DFT results

Within DFT (PBE), a neutral selenium-on-molybdenum antisite in WMoSeTe<sub>3</sub> [P3m1] (24-atom supercell, elemental reference states) (remark: doubtful: it includes the strain energy of another functional's geometry) is found to have an E<sub>form</sub> of 4.13 eV.

Within r2SCAN+rVV10, TiSnSe [P3m1] is found to have a DOS within ~0.4 eV of E<sub>F</sub> of 0.631 states/eV per atom.

Bi substituting for Te (next to 3 Ti) in a sheet of TiPtSe2Te2 (1 in 8) was studied in MACE-MPA-0 (machine-learned potential), where its substitution energy E<sub>sub</sub> equals 1.06 eV.

Within r2SCAN meta-GGA, a (010) film of IrPt (about 8 Å thick, with Ag for the outermost Ir) is found to have a vacuum work function of 4.85 eV.